Simulation summary

BaTi2Nb2O6 [Cmmm], N substituting for O (6-fold site), 1 in 18
functional: WC
remark: doubtful: it includes the strain energy of another functional's geometry
energy of substitution: 3.14 eV

Ba₃Hf₂BiO₉ [No. 147], yttrium on the barium site (Y_Ba) (site 2 of 2), substituted fraction x = 1/9
functional: PBEsol
energy of substitution: -1.23 eV

Ti₂NbAl₅ [No. 139], indium on the aluminum site (In_Al) (next to 8 Al and 4 Nb), substituted fraction x = 1/25
functional: AM05
remark: doubtful: it includes the strain energy of another functional's geometry
energy of substitution: 0.85 eV

δ-Al₃Ni₂, copper on the nickel site (Cu_Ni), substituted fraction x = 1/18
functional: HSE06
energy of substitution: 0.91 eV

CsCl-type VRu, nickel on the vanadium site (Ni_V), substituted fraction x = 1/16
functional: r2SCAN
energy of substitution: -0.35 eV

wolframite-type ScNbO4 [P2/c], In substituting for Sc, 1 in 4
functional: r²SCAN+D3(BJ)
energy of substitution: 5.21 eV

SrRh₆Sb₃As [No. 187], nickel on the rhodium site (Ni_Rh) (11-fold site), substituted fraction x = 1/18
functional: MACE-MPA-0 (machine-learned potential)
energy of substitution: 0.83 eV

1T-titanium ditelluride, chlorine on the tellurium site (Cl_Te), substituted fraction x = 1/18
functional: BEEF-vdW
remark: doubtful: it includes the strain energy of another functional's geometry
energy of substitution: -1.15 eV

ordered Ga₀.₅Al₀.₅P₀.₅As₀.₅ [No. 156], tellurium on the phosphorus site (Te_P), substituted fraction x = 1/9
functional: MACE-MPA-0 (machine-learned potential)
energy of substitution: 0.41 eV

Ni3GeS4 [I-42m], Al substituting for Ni (site 1 of 2), 1 in 12
functional: r2SCAN
remark: doubtful: it includes the strain energy of another functional's geometry
energy of substitution: -1.09 eV

RuIr₃ [No. 123], copper on the iridium site (Cu_Ir) (next to 8 Ir and 4 Ru), substituted fraction x = 1/24
functional: HSE06
energy of substitution: 0.86 eV

TiAu₄Zn₃ [No. 123], cadmium on the gold site (Cd_Au), substituted fraction x = 1/16
functional: HSE06
remark: doubtful: it relaxed to a cell whose proportions differ from the given one's by over 8%
energy of substitution: 0.57 eV